Formula & Space group & System & lab value & Method & Result \\
\hline
InBP2 & - & (11-20) film, about 7 Å thick (on the ordered crystal's own axes), with N for the outermost P & - & PBEsol & ionization potential 4.6 eV \\
Ge2CO2 & No. 119 & 2D form, 1-layer slab & - & MACE-MPA-0+D3(BJ) (machine-learned potential) & cleavage energy 0.8 J/m² \\
(001)-oriented α-cristobalite silica surface & - & t_film = 7.1 Å & SiO2 (phase not stated): electron affinity 0.9 eV & WC & electron affinity 4.0 eV \\
Sc2AlGaO6 & No. 8 & - & - & SevenNet-0 (machine-learned potential) & shear modulus (Hill average) 65.22 GPa; Young's modulus (Hill average) 170.1 GPa; highest zone-centre vibration of the computed cell 719.2 cm⁻¹; energy of mixing from ScAlO3 and ScGaO3 in the C2/m structure 3.521 meV/atom; Poisson's ratio (Hill average) 0.304; longitudinal speed of sound in a polycrystal 7.655 km/s \\
Ga2AlN3 & No. 71 & - & - & PBEsol & lattice constant a 2.947 Å; lattice constant b 4.166 Å; lattice constant c 8.844 Å; density 6.375 g/cm³; mean distance to the nearest neighbour 2.066 Å; shortest distance between two atoms 2.049 Å \\
(001)-oriented rock-salt yttrium bismuthide surface & No. 225 & t_film = 12.5 Å & - & PBEsol & mean distance to the nearest neighbour 3.078 Å; distance between the film's outermost nuclei 9.676 Å; shortest distance between two atoms 3.031 Å \\
Ni & Fm-3m & (001) surface, 6.9 Å film & - & PBE & density of states within about 0.2 eV of the Fermi level 1.757 states/eV per atom; spin polarisation near the Fermi level -81.58 %; largest spin moment on one atom 0.742 μB \\
(11-20)-oriented Al2AsSb surface & No. 160 & t_film = 4.2 Å & - & PBEsol+D3(BJ) & electron affinity 3.8 eV \\
hexagonal close-packed rhenium & - & Mo substitutional (Mo_Re), 1 of 36 replaced & - & PBEsol & lattice constant a 2.749 Å; lattice constant c 4.456 Å; mean distance from the doped site to its 12 nearest neighbours 2.759 Å; change in volume per atom 0.200 % \\
SnGe2O6 & C2 & - & - & r2SCAN & calculated widest gap near the Fermi level 3.340 eV; calculated gap between filled and empty levels 3.340 eV \\
LiIr3 & Imm2 & - & - & PBEsol & density of states within about 0.4 eV of the Fermi level 0.692 states/eV per atom \\
HfZr3N4 & No. 44 & - & - & PBEsol & formation energy -1.9 eV per atom \\